Computed values

## KNaO (No. 129)
r2SCAN+rVV10 results
frequency of the softest optical mode at the Brillouin-zone center: 94 cm-1
ω$_{max}$(Γ) with LO–TO splitting: 439 cm-1
lowest polar transverse optical phonon frequency ω$_{TO}$: 94 cm-1
static birefringence: 0.78

## Ca$_{2}$CdAs$_{2}$ (No. 36)
r2SCAN+rVV10 results
frequency of the softest optical mode at the Brillouin-zone center: 71 cm-1
ω$_{max}$(Γ) with LO–TO splitting: 254 cm-1
mean polar phonon frequency: 135 cm-1

## BaHSBr (P63mc)
r2SCAN+rVV10 results
frequency of the softest optical mode at the Brillouin-zone center: 41 cm-1
ω$_{max}$(Γ) with LO–TO splitting: 2698 cm-1
mean polar phonon frequency: 101 cm-1

## Ag$_{2}$SeI$_{6}$ (No. 12)
r2SCAN+rVV10 results
frequency of the softest optical mode at the Brillouin-zone center: 7 cm-1
ω$_{max}$(Γ) with LO–TO splitting: 172 cm-1

## LiBiS$_{2}$ (No. 141)
r2SCAN+rVV10 results
frequency of the softest optical mode at the Brillouin-zone center: 38 cm-1
ω$_{max}$(Γ) with LO–TO splitting: 313 cm-1
mean polar phonon frequency: 39 cm-1

## SrIBr (Pbcm)
r2SCAN+rVV10 results
frequency of the softest optical mode at the Brillouin-zone center: 11 cm-1
ω$_{max}$(Γ) with LO–TO splitting: 180 cm-1
mean polar phonon frequency: 12 cm-1

## In$_{2}$IBr (No. 38)
r2SCAN+rVV10 results
frequency of the softest optical mode at the Brillouin-zone center: -3 cm-1
ω$_{max}$(Γ) with LO–TO splitting: 128 cm-1

## LiSnBr$_{3}$ (No. 173)
r2SCAN+rVV10 results
frequency of the softest optical mode at the Brillouin-zone center: 28 cm-1
ω$_{max}$(Γ) with LO–TO splitting: 300 cm-1
mean polar phonon frequency: 52 cm-1